Simulation summary

silicon, Se-Ni pair (Se_{Si}–Ni_{i}), charge state +1, total spin 1/2, point group approx. Cs | PBEsol on HSE06 geometries (remark: probably depends on the cell's size) | total nickel spin population 0.08 electrons | total selenium spin population 0.05 electrons | total silicon spin population 0.87 electrons
anatase titanium dioxide, Ti-site Ni, q = +2, S = 1, approximate C2 symmetry | r²SCAN on HSE06 geometries (remark: a lower, rearranged state exists) | total nickel spin population 0.11 electrons | total oxygen spin population 1.96 electrons | total titanium spin population -0.07 electrons
cubic yttrium oxide, Y-site Ni, -2 charge state, spin-1/2, at the Y site with 6 O neighbors at an average distance of 2.28 Å, near-C1 symmetry | DD-PBE0 on HSE06 geometries | total nickel spin population 1.02 electrons | total oxygen spin population 0.01 electrons | total yttrium spin population -0.03 electrons